DFT results

Formula  Space group  Case  Method  Remark  Result
sodium lanthanum titanate(100) surface  I-42m  8.2 Å film  PET-MAD-S 1.6 (machine-learned potential)  -  surface energy per unit area 1.20 J/m²
Au  Fm-3m  Ni substituting for Au, 1 in 27  GGA-PBE  -  a-axis length 4.136 Å; average distance from the dopant site to its 12 nearest neighbors 2.875 Å; volumetric strain based on volume per atom -1.409 %
NbHf<sub>2</sub>TiO<sub>8</sub>  C2/m  -  GGA-PBE  -  avg. distance from Hf to its 6 NNs 2.085 Å
Al2AsSb  R3m  (11-20) surface, 6.3 Å film  GGA-PBEsol  doubtful: it includes the strain energy of another functional's geometry  surface energy per unit area 0.70 J/m²